Calculations on interstitial hydrogen (H(i)) in rhombohedral TlYTe2 (R-3m, rhombohedral) with r²SCAN+rVV10, against HSE06's band edges yield a formation energy of interstitial H⁺ at the valence-band top of 2.16 eV. With r²SCAN+rVV10, against HSE06's band edges, we obtain for interstitial hydrogen (H(i)) in monoclinic PdS2 (C2/c, monoclinic) a formation energy of interstitial H⁺ at the valence-band top of 0.50 eV. Calculations on interstitial H in antiperovskite Sr3SbN (Pm-3m) with r²SCAN+rVV10, against HSE06's band edges yield a formation energy of interstitial H⁺ at the valence-band top of -0.37 eV. With r²SCAN, against HSE06's band edges, we obtain for interstitial hydrogen (H(i)) in rhombohedral Ca2Zn2As2Te (R-3m, rhombohedral) a formation energy of interstitial H⁺ at the valence-band top of 1.17 eV.